Computed values

| Formula | Symmetry | Theory | Specific surface energy [J/m²] |
|---|---|---|---|
| BaCuSb (10-12) surface | #194 | r²SCAN+rVV10 | 0.77 |